DFT results

HfSe in P6$_{3}$/mmc was studied in DFT-r2SCAN, where its density of states within about 0.2 eV of the Fermi level equals 0.266 states/eV per atom, its mean Fermi velocity equals 5.301 10⁵ m/s, its Drude plasma energy (mean over directions) equals 3.574 eV, its Drude plasma energy (in the basal plane) equals 3.497 eV, its Drude plasma energy (along c) equals 3.724 eV and its resistivity times mean free path, ρλ (mean over directions) equals 25.11 10⁻¹⁶ Ω m². Within DFT (LDA), La$_{3}$YS$_{4}$ in Cmmm is found to have a density of states within about 0.2 eV of the Fermi level of 0.490 states/eV per atom.